Calculated properties

crystal, system, method, remark, ΔE_rxn including desorption of the products [eV], E_des of the gaseous product [eV]
Si(100)-(2×1):Cl with one Cl on each dimer atom, "etch step (*Si)2SiCl2 → the surface without it + SiCl2(g) (SiCl2 leaving; once the site has reacted with 1 Cl2), 1.18 nm² slab cell", rev-vdW-DF2//r²SCAN+rVV10, r2SCAN+rVV10 missed its lab check on desorption; includes the strain of a crowded layer, 1.15, 0.25